K2SnO3 in Pnma, orthorhombic by PBE0@PBE → calculated band gap 4.73 eV
Bi2Se3, free-standing 2D crystal by HSE06 → calculated band gap 1.48 eV